We ran r2SCAN+rVV10 on GaN (wurtzite), Ca content 8.33% and Si content 8.33% of cation sites ((0001) film at 0% biaxial strain, one quasi-random Ga40Ca4Si4N48 cell) and found that its mean Born effective charge of N (perpendicular to c) is -2.65 e and its mean Born effective charge of N (along c) is -2.78 e.